Calculated properties

| compound | space group | system | functional | result |
|---|---|---|---|---|
| ZrSSe | P21/m | +1.5% biaxial strain in the (100) plane, other dimensions held | DD-r2SCANH | calculated minimum direct band gap 1.903 eV |
| cubic BaSr₃Pd | Pm3̄m, no. 221 | - | LDA | lowest zone-center optical phonon frequency (negative if imaginary) 40.46 cm⁻¹ |
| rhombohedral Au₃AgZn₄ | R3̄m, no. 166 | strained +1.12% in shear between [0001] and [112̄0] | PBEsol | lowest zone-center optical phonon frequency (negative if imaginary) 43.60 cm⁻¹ |
| cubic SrLaPdIn | F4̄3m, no. 216 | - | r2SCAN-L | DOS within ~0.2 eV of EF 0.844 states/eV per atom; average vF 3.861 10⁵ m/s |